Simulation summary

gas-phase reaction SCl → S + Cl by PBE0-D3(BJ) => initial-state S-Cl bond length for the ligand that is lost 1.970 angstrom, total Wiberg-Mayer bond order to the leaving ligand 1.23, relaxed force constant of the breaking bond 351 N/m, Bader fragment charge of the leaving ligand before dissociation -0.22 e, electronic dissociation energy to unrelaxed fragments 298 kJ mol⁻¹